DFT results

formula, space group, method, result
PtLi7, No. 225, MACE-MPA-0 (machine-learned potential), energy of formation -0.2 eV per atom
CuF3, No. 12, r2SCAN+D3(BJ), onset of strong absorption (10 per μm) 2.163 eV; reflectance at 589 nm 20.58 %; refractive index at 589 nm 2.591; extinction coefficient at 589 nm 0.392; refractive index at 193 nm 0.579; extinction coefficient at 193 nm 0.197